Calculated properties

In2AlNAs2 [P-3m1] / DFT-PBEsol / elastic stiffness constant C33: 144.9 GPa / elastic stiffness constant C44: 48.20 GPa / ν (Hill average): 0.339 / longitudinal wave velocity of the polycrystalline aggregate: 4.612 km s⁻¹ / polycrystalline transverse sound velocity: 2.275 km s⁻¹ / Debye temperature Θ_D from the average sound velocity: 291.9 K
MgCdZn2Se4 [I-42m] / DFT-r2SCAN / elastic stiffness constant C33: 78.98 GPa / elastic stiffness constant C44: 29.63 GPa / ν (Hill average): 0.331 / longitudinal wave velocity of the polycrystalline aggregate: 4.226 km s⁻¹ / polycrystalline transverse sound velocity: 2.123 km s⁻¹ / Debye temperature Θ_D from the average sound velocity: 242.6 K
KLaTe4 [P4/nbm] / DFT-PBEsol / elastic stiffness constant C33: 32.25 GPa / elastic stiffness constant C44: 11.15 GPa / ν (Hill average): 0.256 / longitudinal wave velocity of the polycrystalline aggregate: 2.930 km s⁻¹ / polycrystalline transverse sound velocity: 1.678 km s⁻¹ / Debye temperature Θ_D from the average sound velocity: 169.8 K
ordered Mg0.5Cd0.5Y3Al2 [P4/mmm] / DFT-r2SCAN / elastic stiffness constant C33: 75.32 GPa / elastic stiffness constant C44: 63.92 GPa / ν (Hill average): 0.266 / longitudinal wave velocity of the polycrystalline aggregate: 4.889 km s⁻¹ / polycrystalline transverse sound velocity: 2.761 km s⁻¹ / Debye temperature Θ_D from the average sound velocity: 314.9 K
Fr3HF2 [P-3m1] / DFT-HSE06 / elastic stiffness constant C33: 25.37 GPa / elastic stiffness constant C44: 10.00 GPa / ν (Hill average): 0.278 / longitudinal wave velocity of the polycrystalline aggregate: 2.091 km s⁻¹ / polycrystalline transverse sound velocity: 1.160 km s⁻¹ / Debye temperature Θ_D from the average sound velocity: 121.9 K
Li3NbS3Se [R3m] / DFT-PBEsol / elastic stiffness constant C33: 15.32 GPa / elastic stiffness constant C44: 10.45 GPa / ν (Hill average): 0.268 / longitudinal wave velocity of the polycrystalline aggregate: 2.997 km s⁻¹ / polycrystalline transverse sound velocity: 1.687 km s⁻¹ / Debye temperature Θ_D from the average sound velocity: 184.6 K
lutetium bromide [P6_3/m] / DFT-r2SCAN / elastic stiffness constant C33: 90.14 GPa / elastic stiffness constant C44: 8.18 GPa / ν (Hill average): 0.195 / longitudinal wave velocity of the polycrystalline aggregate: 2.099 km s⁻¹ / polycrystalline transverse sound velocity: 1.292 km s⁻¹ / Debye temperature Θ_D from the average sound velocity: 130.0 K
LaNiGa5 [P4/mmm] / DFT-PBEsol / elastic stiffness constant C33: 165.0 GPa / elastic stiffness constant C44: 41.09 GPa / ν (Hill average): 0.251 / longitudinal wave velocity of the polycrystalline aggregate: 4.627 km s⁻¹ / polycrystalline transverse sound velocity: 2.670 km s⁻¹ / Debye temperature Θ_D from the average sound velocity: 335.2 K
lutetium polonide [P6_3/mmc] / DFT-HSE06 / elastic stiffness constant C33: 88.39 GPa / elastic stiffness constant C44: 28.67 GPa / ν (Hill average): 0.292 / longitudinal wave velocity of the polycrystalline aggregate: 2.922 km s⁻¹ / polycrystalline transverse sound velocity: 1.584 km s⁻¹ / Debye temperature Θ_D from the average sound velocity: 168.5 K
Sc2Pd9Ga [P4/mmm] / DFT-r2SCAN / elastic stiffness constant C33: 204.2 GPa / elastic stiffness constant C44: 86.09 GPa / ν (Hill average): 0.347 / longitudinal wave velocity of the polycrystalline aggregate: 4.864 km s⁻¹ / polycrystalline transverse sound velocity: 2.353 km s⁻¹ / Debye temperature Θ_D from the average sound velocity: 316.8 K
Sc3CoGa3Ge2 [P-62m] / DFT-PBEsol / elastic stiffness constant C33: 202.4 GPa / elastic stiffness constant C44: 97.30 GPa / ν (Hill average): 0.213 / longitudinal wave velocity of the polycrystalline aggregate: 5.826 km s⁻¹ / polycrystalline transverse sound velocity: 3.518 km s⁻¹ / Debye temperature Θ_D from the average sound velocity: 456.6 K
BaNiIrSi2 [I-4m2] / DFT-PBEsol / elastic stiffness constant C33: 65.98 GPa / elastic stiffness constant C44: 57.02 GPa / ν (Hill average): 0.295 / longitudinal wave velocity of the polycrystalline aggregate: 3.797 km s⁻¹ / polycrystalline transverse sound velocity: 2.047 km s⁻¹ / Debye temperature Θ_D from the average sound velocity: 253.6 K
NiWAs2 [P6_3/mmc] / DFT-r2SCAN / elastic stiffness constant C33: 294.6 GPa / elastic stiffness constant C44: 127.8 GPa / ν (Hill average): 0.272 / longitudinal wave velocity of the polycrystalline aggregate: 5.265 km s⁻¹ / polycrystalline transverse sound velocity: 2.948 km s⁻¹ / Debye temperature Θ_D from the average sound velocity: 394.3 K
Zr6SiAs2 [P-62m], using the Zr6SiSb2 cell parameters / DFT-PBEsol / elastic stiffness constant C33: 162.6 GPa / elastic stiffness constant C44: 63.62 GPa / ν (Hill average): 0.239 / longitudinal wave velocity of the polycrystalline aggregate: 5.178 km s⁻¹ / polycrystalline transverse sound velocity: 3.032 km s⁻¹ / Debye temperature Θ_D from the average sound velocity: 362.3 K
SrBr2 [R-3m] / BEEF-vdW / elastic stiffness constant C33: 11.69 GPa / elastic stiffness constant C44: 2.83 GPa / ν (Hill average): 0.298
SrAu2GaAl [I-4m2] / DFT-PBEsol / elastic stiffness constant C33: 107.5 GPa / elastic stiffness constant C44: 34.01 GPa / ν (Hill average): 0.362 / longitudinal wave velocity of the polycrystalline aggregate: 3.517 km s⁻¹ / polycrystalline transverse sound velocity: 1.638 km s⁻¹ / Debye temperature Θ_D from the average sound velocity: 198.8 K
ZrNiGa [P6_3/mmc] / DFT-HSE06 / elastic stiffness constant C33: 157.4 GPa / elastic stiffness constant C44: 69.11 GPa / ν (Hill average): 0.334 / longitudinal wave velocity of the polycrystalline aggregate: 5.285 km s⁻¹ / polycrystalline transverse sound velocity: 2.640 km s⁻¹ / Debye temperature Θ_D from the average sound velocity: 350.7 K
Pt5AlGe [P4/mmm] / DFT-r2SCAN / elastic stiffness constant C33: 303.3 GPa / elastic stiffness constant C44: 97.42 GPa / ν (Hill average): 0.329 / longitudinal wave velocity of the polycrystalline aggregate: 4.524 km s⁻¹ / polycrystalline transverse sound velocity: 2.283 km s⁻¹ / Debye temperature Θ_D from the average sound velocity: 305.4 K
ordered Hf0.5Zr0.5IrCoCd [P-4m2], using the HfZrIr2Co2In2 cell parameters / DFT-PBEsol / elastic stiffness constant C33: 211.3 GPa / elastic stiffness constant C44: 89.46 GPa / ν (Hill average): 0.349 / longitudinal wave velocity of the polycrystalline aggregate: 4.395 km s⁻¹ / polycrystalline transverse sound velocity: 2.115 km s⁻¹ / Debye temperature Θ_D from the average sound velocity: 281.1 K
NbIrCo [P6_3/mmc] / HSE12 / elastic stiffness constant C33: 564.9 GPa / elastic stiffness constant C44: 135.1 GPa / ν (Hill average): 0.287 / longitudinal wave velocity of the polycrystalline aggregate: 6.027 km s⁻¹ / polycrystalline transverse sound velocity: 3.292 km s⁻¹ / Debye temperature Θ_D from the average sound velocity: 459.0 K
Rb2NaTa3O9 [P-3m1] / DFT-PBEsol / elastic stiffness constant C33: 332.7 GPa / elastic stiffness constant C44: 150.2 GPa / ν (Hill average): 0.243 / longitudinal wave velocity of the polycrystalline aggregate: 6.978 km s⁻¹ / polycrystalline transverse sound velocity: 4.067 km s⁻¹ / Debye temperature Θ_D from the average sound velocity: 573.9 K
YCu3P2 [P-3m1] / DFT-r2SCAN / elastic stiffness constant C33: 169.3 GPa / elastic stiffness constant C44: 32.94 GPa / ν (Hill average): 0.391 / longitudinal wave velocity of the polycrystalline aggregate: 5.029 km s⁻¹ / polycrystalline transverse sound velocity: 2.127 km s⁻¹ / Debye temperature Θ_D from the average sound velocity: 291.1 K
ordered LaBi2O4Br0.5Cl0.5 [I4/mmm] / DFT-PBEsol / elastic stiffness constant C33: 80.72 GPa / elastic stiffness constant C44: 19.40 GPa / ν (Hill average): 0.287 / longitudinal wave velocity of the polycrystalline aggregate: 3.801 km s⁻¹ / polycrystalline transverse sound velocity: 2.079 km s⁻¹ / Debye temperature Θ_D from the average sound velocity: 264.7 K
NbV5 [P-3m1] / DFT-PBEsol / elastic stiffness constant C33: 227.2 GPa / elastic stiffness constant C44: 57.58 GPa / ν (Hill average): 0.401 / longitudinal wave velocity of the polycrystalline aggregate: 5.928 km s⁻¹ / polycrystalline transverse sound velocity: 2.416 km s⁻¹ / Debye temperature Θ_D from the average sound velocity: 339.9 K